With LAK on r²SCAN geometries, we obtain for an O atom (bonded to 2 Ga and 1 Zn at 1.81 to 2.07 Å) in reduced-density amorphous InGaZnO<sub>4</sub> (ρ = 4.75 g cm⁻³) (quenched sample no. 4, free of defects) (remark: such values missed their lab check; a learned potential made the glass) an electric quadrupole coupling constant C_Q of the O-17 nucleus of 3.81 MHz.